crystal  symmetry  functional  remark  formation enthalpy [eV/atom]
Na₂Mg₂SbBi  P4mm  HSE06  -  -0.55
VTaCB  P-6m2  r2SCAN  -  -0.29
SrSnV₂O₈  P3̄m1  rSCAN  doubtful: it includes the strain energy of another functional's geometry  -2.60
TiMo₅Ir₂  P4̄m2  vdW-DF  doubtful: it includes the strain energy of another functional's geometry  -0.21
Mg4ZnCdO6  C2/m  MACE-MPA-0 (machine-learned potential)  -  -2.28
TiAgAl₂  P4mm  AM05  -  -0.14
ZrCuGaAl  Pmmm  SCAN  doubtful: it includes the strain energy of another functional's geometry  -0.51
Ru₂Pt  P6̄2m  r2SCAN  -  0.07
IrPTe  Pmn21  r²SCAN-L  -  -0.48
NaCdIrH6  F-43m  revTPSS  -  -0.10
LaAuGa₂  R3̄m  LDA  doubtful: it includes the strain energy of another functional's geometry  -0.66
InAl4N5  R3m  optB88-vdW  doubtful: it includes the strain energy of another functional's geometry  -1.26
ordered CuIn₀.₅Al₀.₅SeS  P1  HSE06  -  -0.75
Ti3NbAl2  P-3m1  PET-MAD-S 1.6 (machine-learned potential)  -  -0.37
Ti₅Ta  P6̄2m  HSE06  doubtful: it includes the strain energy of another functional's geometry  0.06
RbLiS  P-6m2  r2SCAN  -  -1.34
BaBi₂O₄  Cmcm  LDA  doubtful: it includes the strain energy of another functional's geometry  -1.94
ordered Zn₂Ta₀.₅Nb₀.₅N₃  Cm  PBEsol  -  -0.54
Cs₂Li₂PtO₄  C2/m  r2SCAN  -  -1.38
YAuAgAl  F-43m  r2SCAN  -  -0.57
Cs2ZrSe3  Cmcm  r2SCAN  -  -1.65
V3PdCu  I4mm  HSE06  doubtful: it includes the strain energy of another functional's geometry  -0.14
WRu₂Li  Fm3̄m  revTPSS  -  0.04
silver aluminate (AgAlO₂)  Pna2₁  optPBE-vdW  -  -2.12